DFT results

Compound	Symmetry	System	Theory	Formation enthalpy [eV per atom]	experiment
BaZnPtTe3	Cmc21, No. 36	-	r²SCAN	-0.96	-
PtHf2S5	Cmcm, No. 63	-	r2SCAN+rVV10	-1.25	-
CaMnBeP2	P4/nmm, No. 129	-	r²SCAN	-0.82	-
Ca2Y2O5	P-3m1, No. 164	-	r²SCAN	-3.52	-
TaRh3Ge3	P1, No. 1	-	r²SCAN	-0.51	-
Pb2ScRuO6	C2/m, No. 12	-	r²SCAN	-1.87	-
Ca2TiO4	Pbam	-	r²SCAN	-3.34	-
CaAl2TaS6	P-1, No. 2	-	r2SCAN+rVV10	-1.47	-
PdPt2Au	Pmma	-	r²SCAN	-0.05	-
Ru2VO4F2	C2/m, No. 12	-	r2SCAN+U	-1.63	-
rock-salt germanium selenide	-	-	r2SCAN+rVV10	-0.17	GeSe (Pnma): formation enthalpy -50.3 kJ/mol, or -0.261 eV/atom (298.15 K, fluorine combustion calorimetry)
Mn4OsIr2Ga	I4/mmm	-	r²SCAN	-0.36	-
hexagonal phosphorus pentoxide	R3c, No. 161	-	r2SCAN+rVV10	-2.10	formation enthalpy -713.2 kcal/mol (hexagonal (H form), 298 K)
Mg19SbCN9S2	P63/mmc, No. 194	-	r²SCAN	-0.86	-
RhGa3P2	P3m1, No. 156	-	r2SCAN+rVV10	-0.26	-
Hf(CO3)2 (hafnium carbonate)	Pbcn, No. 60	no spin	r2SCAN+rVV10	-2.17	-
Fe5Ga2Al	I4/mmm, No. 139	-	r²SCAN	-0.07	-
Ba2SrAlN3	P21/m	no spin	r²SCAN	-0.89	-
HgGeSb2	Cmmm, No. 65	-	r2SCAN+rVV10	0.19	-
CoFe3In3SnO12	Cmc21, No. 36	-	r2SCAN+U	-1.77	-
Pt2Au2ZrO5	P21/m, No. 11	-	r²SCAN	-1.34	-
BiCuNi2O6	P21/c, No. 14	-	r2SCAN+U+rVV10	-0.95	-
SrSnO2	Pca21, No. 29	-	r²SCAN	-2.27	-
CrVTe4	P21/m, No. 11	-	r2SCAN+rVV10	-0.41	-
ZrTiFe4	F-43m, No. 216	-	r²SCAN	-0.21	-
FeGa3O6	P-6m2	-	PBE0	-1.81	-
Y6ZrO12	R-3, No. 148	-	r²SCAN	-3.58	-
BiTeS4	P-1	-	r²SCAN	-0.14	-
AgAu2BiO	P21/c, No. 14	-	r2SCAN+rVV10	-0.44	-
Cr2IrSe5	P-1, No. 2	-	r2SCAN+rVV10	-0.60	-
Y2Zn2TaN5	P1, No. 1	-	r²SCAN	-1.16	-
Cu2Se3	P21/m, No. 11	-	r2SCAN+rVV10	-0.10	-